Computed values

Compound & Symmetry & System & Method & ΔE vs. the undeformed cell [meV/atom] & Mean biaxial stress (tension positive) [GPa] \\
\hline
Li3Sb & Fm-3m & +1.2% biaxial strain in the (111) plane & MACE-MPA-0 (machine-learned potential) & 1.548 & 1.147 \\